Task: estimate the r2SCAN result for near-interface oxygen vacancy in a-Al2O3/a-InGaZn4O7 (z = 2.2 Å into amorphous InGaZn4O7, with z = 0 at interface 1) (remark: one site in one model; the glass itself may hold the carrier; a lower structure may be missing; the same calculation in HSE06 missed its lab check).
Answer: E(+2/0) − E_V, with E_V of amorphous InGaZn4O7 0.98 eV

Task: estimate the HSE06 result for an O vacancy near the interface of amorphous HfO2 on amorphous InGaZn4O7 (1.8 Å into the amorphous InGaZn4O7 from interface 1, at a site bonded to 1 Ga + 1 In + 2 Zn) (remark: one site in one model; one charge is only metastable; the glass itself may hold the carrier; not converged with the cell's size; a lower structure may be missing; this method missed its lab check).
Answer: E(+2/0) − E_V, with E_V of amorphous InGaZn4O7 3.05 eV, E_c − E(+2/0), amorphous InGaZn4O7 -0.58 eV, E(+2/0) − E_V, with E_V of amorphous HfO2 2.75 eV and E_c − E(+2/0), amorphous HfO2 2.80 eV